* splitting of chemisorbed SiCl₃CH₃ into adsorbed SiCl₂CH₃ and a chlorine adatom on Si-terminated TaSi₂(101̄2): harmonic transition-state theory on RPBE//rev-vdW-DF2 log10(k_rev/s⁻¹) at 300 °C, per site at unit coverages 2.2, common logarithm of the reaction probability per molecule striking the surface from the gas at 300 °C -14.1
* gaseous 2,2,2-trifluoroethanol (CF3CH2OH), C atom (bonded to 3 F and C), isolated molecule: RPBE ΔSCF on r²SCAN+rVV10 geometries vacuum-referenced C 1s core-level binding energy calibrated against one experimental peak 298.13 eV, ΔE_B(C 1s) relative to C bound to 4 H in CH₄(g) 7.29 eV
* free-standing (101) slab of polar orthorhombic (Pca21) Hf₀.₅Zr₀.₅O₂ with 8 cation layers, polar axis c, Hf and Zr in alternate planes, in-plane lattice relaxed, with areas as cut, bare, faces named by its polarization as cut: r²SCAN+rVV10 (remark: not checked against measurements; the film left that phase as it relaxed, and what it became depends on the search) mean bond distance from O to its 2 nearest-neighbor cations at the surface the polarization points away from 2.00 Å, avg. O Bader charge (bound to 2 cations, negative polar face) -1.26 e, mean bond distance from O to its 3 nearest-neighbor cations at the surface the polarization points away from 2.10 Å, avg. O Bader charge (bound to 3 cations, negative polar face) -1.31 e
* reaction [Ta(C₂O₄)(OH)₃(H₂O)] + C₂H₂O₄ ⇌ [TaO(C₂HO₄)(C₂O₄)(H₂O)₂] + H₂O in aqueous solution, ligand, in any protonation state: oxalate: r²SCAN-D4/SMD//B3LYP-D4 with 12 explicit outer waters (remark: not checked against measurements, and ωB97M-V/SMD's mean absolute error on binding constants is 1.8 log units) base-10 logarithm of the equilibrium constant at 25 °C 2.9
* (Zn, Hf)-codoped w-AlN with Zn on 4.17% and Hf on 4.17% of cation sites, stress-free, one quasi-random Al44Zn2Hf2N48 cell: r2SCAN (remark: the same calculation in r2SCAN+rVV10 missed its lab check) piezoelectric coupling coefficient k_t^2 7.5 %
* amorphous ternary oxide containing gallium and zinc in a mole ratio of 1 to 2, Zn atom (neighbours O at 1.82, 1.84 and 2.23 Å; nearest metal Zn at 3.05 Å; 2.23 Å from the defect) at an O vacancy (charge +2; the missing O was bonded to 1 Ga and 3 Zn; nearest metals Ga at 2.1 Å, Zn at 2.2 Å, Zn at 2.4 Å, Zn at 3.1 Å and Zn at 3.1 Å): LAK on r²SCAN geometries (remark: such values missed their lab check; a learned potential made the glass) C_Q(⁶⁷Zn) -50.5 MHz, EFG asymmetry parameter η 0.66
* gas-phase dissociative ionization e⁻ + RuCpCl → RuCl⁺ + Cp + 2 e⁻: ωB97M-V//ωB97X-D3(BJ) (remark: not checked against measurements; unsure, as CCSD(T) disagrees) 0 K thermochemical threshold energy 12.53 eV
* In-Ga-Zn oxide (amorphous, 1:1:4 metal atomic ratio), O atom (bonded to 2 Ga and 1 Zn; to 2 Ga and 2 Zn without the defect; 3.69 Å from the defect) at an O vacancy (charge +2; the missing O was bonded to 1 In, 1 Ga and 2 Zn; nearest metals Ga at 2.0 Å, Zn at 2.1 Å, Zn at 2.6 Å, In at 2.7 Å and Zn at 3.2 Å): HSE06 on r²SCAN geometries (remark: such values missed their lab check; a learned potential made the glass; includes a lasting rearrangement of the glass) oxygen-17 quadrupolar coupling C_Q 5.04 MHz
* SiH3(NEt2) adsorbed on Si(100)-(2×1), with one OH and one H on each dimer, and every OH on the same side of the row, coverage 0.85 per nm², intact: r²SCAN+rVV10 net atoms-in-molecules (Bader) charge on the adsorbate 0.07 e, change in vacuum level on adsorption -0.25 eV
* peroxide O-O dimer (self-trapped holes, defect charge +2) in amorphous Ga-Zn-O (2:1 Ga:Zn), on atoms within a few Å of an O site at the top of the valence band, originally bonded to Ga at 1.86 Å, Zn at 1.88 Å, Zn at 2.00 Å: HISS (remark: a learned potential made the glass; not checked against measurements, and a related check on crystals missed; one site in one model; includes a lasting rearrangement of the glass) charge-state transition level (+2/0) under the CBM 2.81 eV, charge-state transition level (+2/0) referenced to the VBM 0.98 eV
* the reaction SiH4* + Cl* → SiH3* + HCl* on Mo/Si-terminated tetragonal MoSi2(110): RPBE//rev-vdW-DF2 (remark: not checked against measurements) reaction energy with each species adsorbed separately 1.12 eV
* Cu₅Sn₂S₇ (space group C2), r2SCAN structure, axes b < c < a: HSE06 + Boltzmann transport with a constant mean free path (remark: the same calculation in r2SCAN missed its lab check) 295 K Hall concentration (unsigned, from the mean Hall coefficient) 0.495 ×10²² cm⁻³, Hall mobility per nm of mean free path at 295 K 3.43 cm² V⁻¹ s⁻¹